DFT results

- Si dangling bond bonded to two O atoms and one Si atom near the interface between SiO2 and Si(001) in model 2, 0.9 Å into the amorphous SiO2 from interface 1, total charge 0, reaction: Si-H → bare Si + H in a nearby bond: HSE06 (remark: one path at one site in one model; more than one step, with one saddle converged; this method missed its lab check) energy barrier from the initial state to the transition state 3.05 eV, energy of the transition state relative to the final state 0.40 eV
- a C dangling bond (backed by three C, a C on a Si site of the top layer) near the interface of SiO2 on the polar faces of 4H-SiC (model 4), 0.9 Å into the 4H-SiC from interface 1, the Si face, (0001), of 4H-SiC against SiO2, total charge 0, reaction: C• + HF → C-F + H: HSE06 (remark: one path at one site in one model; not checked against measurements) energy barrier from the initial state to the transition state 2.69 eV, energy of the transition state relative to the final state 0.97 eV, reaction energy (negative = exothermic) 1.72 eV